Simulation summary

Q: What does vdW-DF3-opt2 give for Ga at the Zn position in cubic ZnIr2Hf (Fm-3m) (1 out of 8) (remark: doubtful)?
A: The density of states N(E) averaged over approximately EF ± 0.4 eV is 0.426 states/eV per atom.

Q: What does rMS-RPBEl give for the triclinic Ag2Au8Cr(100) surface (P-1) (9.8 Å slab) (remark: not the ground state; doubtful: it includes the strain energy of another functional's geometry)?
A: The surface energy γ is 0.98 J m-2.

Q: What does HSE06 give for rhombohedral BiLi2CsBr6 (R-3)?
A: The average volume per atom is 37.6 Å^3/atom.

Task: estimate the PBEsol result for orthorhombic AlPd5Mg2 (Pbam).
Answer: ΔHf -0.75 eV per atom

Q: What does SevenNet-l3i5 (machine-learned potential) give for trigonal BiRhBaO6 (P312)?
A: The c44 is 31.64 GPa, the VRH Poisson's ratio is 0.316, the polycrystalline longitudinal elastic wave velocity vl is 4.339 km s⁻¹, the polycrystalline transverse sound velocity is 2.250 km s⁻¹ and the Debye temperature derived from elastic moduli is 292.3 K.

Q: What does PBEsol give for monoclinic V2Cu2MgO8 (C2/m) (remark: not the ground state)?
A: The lattice constant a is 10.08 Å, the b-axis lattice constant is 5.669 Å and the unit cell dimension c is 6.024 Å.

Task: estimate the PBEsol result for the orthorhombic WV2TiN2(010) surface (Imm2) (6.3 Å slab).
Answer: density of states N(E) averaged over approximately EF ± 0.2 eV 0.823 states/eV per atom

Q: What does r2SCAN+D3(BJ)+SOC give for Au substituting for Ag in Ba4Rh2Ag (I-42d) (1 in 4)?
A: The density of states N(E) averaged over approximately EF ± 0.4 eV is 0.486 states/eV per atom.

Task: estimate the PBEsol result for Mg at the Si position in full-Heusler FeCo2Si (1 out of 8).
Answer: net spin magnetisation per cell 42.22 μ_B and maximum site-projected spin moment 2.720 μ_B

Q: What does mBEEF give for the rhombohedral ZnCuIrSr(11-20) surface (R3m) (8.6 Å slab) (remark: doubtful: it includes the strain energy of another functional's geometry)?
A: The surface energy γ is 1.06 J m-2.

Q: What does optB88-vdW give for the trigonal Mo2WTaP4(11-20) surface (P3m1) (6.4 Å slab)?
A: The density of states N(E) averaged over approximately EF ± 0.2 eV is 0.853 states/eV per atom.

Q: What does optB88-vdW give for a sheet of Bi3Te4?
A: The electron work function is 4.58 eV.

Q: What does Stillinger-Weber (force field) give for tetragonal ordered Cd0.25Hg0.25Zn0.5S (I-4)?
A: The polycrystalline transverse sound velocity is 2.308 km s⁻¹ and the Debye temperature derived from elastic moduli is 273.8 K.

Q: What does PBEsol give for Mg substituting for Ag (next to 6 Ag and 6 Co) in Co5Ag3 (P1) (1 in 12)?
A: The substitution energy E_sub is -0.90 eV.

Q: What does MACE-MPA-0 (machine-learned potential) give for orthorhombic La6LuYO2 (Pmma)?
A: The average volume per atom is 27.8 Å^3/atom.

Q: What does r2SCAN give for the monoclinic AgAsO3(110) surface (C2/m) (12.2 Å slab)?
A: The ionization potential (IP) is 6.40 eV.